AgAu4Al in No. 65 | hybrid DFT (HSE06) | computed E_gap: 0.00 eV
CsNaTlAs in Imm2 | hybrid DFT (HSE06) | computed E_gap: 0.45 eV
CsLiReBr6 in No. 163 | hybrid DFT (HSE06) | computed E_gap: 2.87 eV
NaLaTeS in No. 166 | hybrid DFT (HSE06) | computed E_gap: 3.05 eV